Task: estimate the HSE06 result for ZrK$_4$Te$_4$ in P4$_2$/nmc.
Answer: theoretical band gap 2.93 eV

Task: estimate the r2SCAN result for Au$_4$Mg$_2$Sr in I4/mmm.
Answer: formation energy -0.67 eV/atom

Q: What does the study of a defect (r2SCAN, against HSE06's band edges) give for interstitial Cu in Ir3Si5 in P21/c?
A: The defect's formation energy in mid-gap, under the growth that favours it is 0.36 eV and the interstitial's formation energy in mid-gap, from its element is 0.36 eV.

Q: What does r2SCAN give for CrZr23N12 in Pmm2?
A: The theoretical band gap is 0.00 eV.